Calculated properties

formula, method, length of the new ruthenium–silicon bond in the first reaction product [Å], Mayer bond order of the first product's new ruthenium–silicon bond, Hirshfeld charge of Ru in the first product [e], newly formed H–Cl bond distance in product 2 [Å], Mayer bond order of the new H-Cl bond in the second product
silyl-transfer reaction RuCl4 + SiH2Cl2 → Ru(SiHCl2)Cl3 + HCl in the gas phase, ωB97X-D3(BJ), 2.33, 0.95, 0.42, 1.28, 0.99